Simulation summary

compound & space group & case & observed & theory & remark & result \\
\hline
SbVO₄ & I4₁/amd, No. 141 & - & - & r2SCAN meta-GGA & - & computed band gap 1.64 eV \\
Ru₅Pt & P-6m2, No. 187 & - & - & r2SCAN meta-GGA & - & formation energy 0.01 eV per atom \\
VFeCoGa & F-43m, No. 216 & under biaxial strain of -1.6% in the (001) plane & - & DFT (PBEsol) & - & volume 11.3 Å³ per atom \\
NbNi₄ & I4/m, No. 87 & in the unit cell of NbPt₄ & - & MS2 & - & density of states within about 0.2 eV of the Fermi level 1.648 states/eV per atom \\
MgPd₃Co₂ & P-3m1, No. 164 & - & - & r2SCAN meta-GGA & - & density 9.041 g/cm³; mean distance to the nearest neighbour 2.550 Å; lattice constant a 4.335 Å; lattice constant c 5.209 Å; mean distance from the Co site to its 14 nearest neighbours 2.804 Å \\
TiNbSi₄ & F222, No. 22 & - & - & r2SCAN meta-GGA & - & electron-phonon coupling constant λ 0.197; electrons' mean free path at 300 K 20.29 nm \\
w-boron monoarsenide & - & P = 8 GPa & BAs (F-43m) at ambient pressure: density 5.22 g/cm³ & r2SCAN meta-GGA & - & lattice constant a 3.310 Å; lattice constant c 5.487 Å; density 5.468 g/cm³; mean distance to the nearest neighbour 2.033 Å; shortest distance from B to its first shell of neighbours 2.033 Å; longest distance from B to its first shell of neighbours 2.051 Å \\
ordered Cd₀.₂₅Hg₀.₂₅Zn₀.₅Se & P3m1, No. 156 & - & - & DFT (PBEsol) & - & lowest optical phonon at the zone centre (negative if imaginary) 20.40 cm⁻¹ \\
Ti₂SbS & R3m, No. 160 & - & - & HSE06 hybrid DFT & - & density of states within about 0.2 eV of the Fermi level 0.476 states/eV per atom; mean Fermi velocity 4.895 10⁵ m/s \\
Hf₂GeSb₃ & P-4m2, No. 115 & - & - & r2SCAN meta-GGA & - & volume 22.3 Å³ per atom \\
Li₂MgPbSe₃S & P1, No. 1 & - & - & TPSS & doubtful & mean electron effective mass 0.33 electron masses \\
SnZnSe₂ & R3m, No. 160 & P = 1 GPa & - & r²SCAN+D3(BJ) & - & lattice constant a 3.941 Å; lattice constant c 23.40 Å; density 5.412 g/cm³; mean distance to the nearest neighbour 2.535 Å; shortest distance from Zn to its first shell of neighbours 2.369 Å; longest distance from Zn to its first shell of neighbours 2.369 Å \\
ordered NaSn₀.₅Ge₀.₅Cl₃ & R3, No. 146 & - & - & HSE06 hybrid DFT & doubtful: it includes the strain energy of another functional's geometry & energy of mixing from NaGeCl3 and NaSnCl3 in the R3c structure 2.107 meV/atom \\
tricesium hexafluoroscandate (Cs₃ScF₆) & I4/m, No. 87 & - & - & EV93 & - & mean electronic relative permittivity 2.245; long-wavelength refractive index (mean over directions) 1.498; birefringence (extraordinary less ordinary index) 0.012 \\
InGa₂P₃ & Cmc2₁, No. 36 & biaxially strained by +2.4% in the (100) plane, cell otherwise fixed & - & DFT (PBEsol) & doubtful & mean electronic relative permittivity 11.14; long-wavelength refractive index (mean over directions) 3.338 \\
ordered K₀.₂Na₀.₈Br & R-3m, No. 166 & - & - & r2SCAN meta-GGA & - & hole mass (harmonic mean over directions) 1.647 m_e \\